Compound; Space group; Case; Theory; Remark; Result
Nb on Ta's site in amorphous Ta50Si20N30; -; mean over sites; DFT (r2SCAN); a learned potential made the glass; "net Bader charge of Nb 1.14 e; Bader volume of Nb 14.2 Å3; magnetic moment per Nb atom 0 μB; shortest Nb–X distance (X = any atom) 2.13 Å"
NiSi2 (nickel disilicide); Fm-3m, cubic; Nb at an interstitial site (Nb_i); DFT (r2SCAN); -; "Nb Bader charge 0.72 e; μ(Nb) 0 μB; relaxation volume ΔV_rel 17.7 Å3; shortest niobium-silicon distance 2.50 Å; shortest niobium-nickel distance 2.80 Å"
Mo3Si (trimolybdenum silicide); Pm-3n, cubic; vacancy-mediated Nb diffusion, on Mo's site, paired with a vacancy of Mo; DFT (r2SCAN); -; "Bader charge on Nb in the most stable configuration 0.96 e; local magnetic moment on Nb in the most stable configuration 0 μB; ground-state relaxation volume -3.7 Å3; closest Nb-Mo contact in the lowest-energy structure 2.59 Å; closest Nb-Si contact in the lowest-energy structure 2.67 Å"
Al3Ni2; P-3m1, trigonal; vacancy-mediated Nb diffusion, on Ni's site, paired with a vacancy of Ni; DFT (r2SCAN); -; "Bader charge on Nb in the most stable configuration -0.33 e; local magnetic moment on Nb in the most stable configuration 0 μB; ground-state relaxation volume 8.2 Å3; closest Nb-Al contact in the lowest-energy structure 2.59 Å; closest Nb-Ni contact in the lowest-energy structure 2.81 Å"